Calculated properties

| compound | space group | system | functional | result |
|---|---|---|---|---|
| BiAsS$_{3}$ | P2$_{1}$/c | - | r²SCAN+rVV10 | enthalpy of formation -0.2 eV atom⁻¹ |
| SnSbTe | P$\bar{3}$m1 | start: HSE06 | G₀W₀@HSE06 with spin-orbit coupling | G₀W₀ margin of the topological class 0.43 eV; E$_{inv}$ (G0W0, negative for inverted bands) -0.81 eV; persistent inversion energy in the single-shot GW approximation -0.43 eV |
| TiNbFe$_{4}$Sn$_{2}$ intermetallic | P4/mmm | - | PBEsol | modulus of rigidity 81 GPa; Young modulus 214 GPa |
| VMn2 | I4/mmm | - | r2SCAN | ρ$_{calc}$ 6.37 g/cm^3; decomposition energy ΔE$_{d}$ (compound minus competing phases) -12 meV/atom; cohesive energy per atom 3.87 eV atom⁻¹; DOS at the Fermi level 0.48 per eV per atom |
| Fe$_{2}$MoO$_{6}$ (iron molybdenum oxide) | P2$_{1}$/c | - | r²SCAN+U | modulus of rigidity 54 GPa; Young modulus 140 GPa |
| FeRbSiO$_{4}$ | P31c | - | r²SCAN+U | enthalpy of formation -2.4 eV atom⁻¹ |
| GeSb$_{2}$Se$_{6}$ | P1 | - | r²SCAN+rVV10 | enthalpy of formation -0.2 eV atom⁻¹ |
| Fe2Au5As3 | Pm | - | r²SCAN+rVV10 | average volume per atom 16 Å³/atom |
| Cr$_{4}$CH$_{3}$ | R$\bar{3}$m | - | r2SCAN | largest local moment 2.49 Bohr magnetons; magnetic polarization J 0.00 T; abs((N_↑ − N_↓)/(N_↑ + N_↓)) at E$_{F}$ 0.00 % |
| Ga5C4 | P-1 | - | r2SCAN | average volume per atom 15 Å³/atom |
| LiCr$_{3}$N$_{4}$ (lithium chromium nitride) | P6$_{3}$/mmc | no spin | r2SCAN | average volume per atom 8 Å³/atom |
| Sr$_{2}$TiO$_{3}$ (strontium titanium oxide) | Immm | - | the RPA on formation and cohesion (on r²SCAN's orbitals) | RPA atomization energy per atom 5.42 eV atom⁻¹ |
| mcbirneyite (copper(II) orthovanadate) | - | - | r²SCAN+U | total magnetic moment per atom 0.0 μB/atom |
| NaAl22As13Te14 | F-43m | - | HSE06 | enthalpy of formation -0.6 eV atom⁻¹ |
| NiCo$_{3}$Cr$_{6}$Si$_{2}$C$_{2}$ (1 0 1) | Pmm2 | - | r2SCAN | E$_{surf}$ 2.2 J/m^2 |
| SrV$_{3}$Si$_{2}$ (strontium vanadium silicide) | P4/mmm | - | r2SCAN | ρ$_{calc}$ 4.94 g/cm^3; decomposition energy ΔE$_{d}$ (compound minus competing phases) 274 meV/atom; cohesive energy per atom 4.47 eV atom⁻¹; DOS at the Fermi level 0.35 per eV per atom |
| MoSi (molybdenum silicide) | P4/nmm | (1 1 0)-oriented surface | r2SCAN | work function Φ 4.5 eV |
| Sb2SiS6 | C2/c | - | r²SCAN+rVV10 | enthalpy of formation -0.4 eV atom⁻¹ |
| MoFeLaSrO$_{6}$ | P2$_{1}$ | - | UppASD on a fit to orders in HSE06 | Néel temperature used in the spin-dynamics simulation 578 K; frequency at the top of the magnon spectrum at 300 K 20.3 THz; magnon linewidth at the top of the spin-wave spectrum (300 K) 2.6 THz |
| La$_{12}$Ni$_{7}$ intermetallic | Im$\bar{3}$ | - | r2SCAN | ρ$_{calc}$ 6.83 g/cm^3; decomposition energy ΔE$_{d}$ (compound minus competing phases) 44 meV/atom; cohesive energy per atom 4.37 eV atom⁻¹; DOS at the Fermi level 0.70 per eV per atom |
| YMg$_{2}$O$_{6}$P | P$\bar{1}$ | - | r²SCAN+rVV10 | calculated direct band gap 5.13 eV |
| Ti5Sn2Si | I4/mcm | - | r2SCAN | ρ$_{calc}$ 6.01 g/cm^3; decomposition energy ΔE$_{d}$ (compound minus competing phases) -23 meV/atom; cohesive energy per atom 4.88 eV atom⁻¹; DOS at the Fermi level 0.66 per eV per atom |
| SrYO$_{2}$ (strontium yttrium oxide) | P2$_{1}$/m | - | r2SCAN | ρ$_{calc}$ 4.70 g/cm^3; decomposition energy ΔE$_{d}$ (compound minus competing phases) 69 meV/atom; cohesive energy per atom 6.00 eV atom⁻¹; DOS at the Fermi level 0.08 per eV per atom |
| chromium(II) oxide | P4$_{2}$/mmc | - | derived from the RPA on the spins' coupling (on r²SCAN+U's orbitals) | RPA stabilisation of the most favourable antiparallel state with respect to the ferromagnet 289 meV per magnetic atom |